Simulation summary

Calculations on Mg₆Se₅S (No. 12) (temperature: 300, mass of: S, mass: 79.0) with Boltzmann equation in r2SCAN+rVV10, with S's mass set to 79 yield a 4-phonon to total scattering rate ratio τ_4ph⁻¹/τ_tot⁻¹ for heat-carrying modes with one element's mass rescaled (phonon BTE, r2SCAN, 300 K) of 13.4 %, a Λ50 at 300 K (phonon BTE, r2SCAN, mass of one element changed) of 31.5 nm, a lattice thermal conductivity along the a axis at 300 K from the Boltzmann transport equation in r2SCAN with the atomic mass of one element changed of 7.53 W m-1 K-1, a κL along b at 300 K (r2SCAN, phonon BTE, modified mass for one element) of 5.55 W m-1 K-1 and a lattice thermal conductivity along the c axis at 300 K (BTE, r2SCAN, one element's mass modified) of 7.34 W m-1 K-1.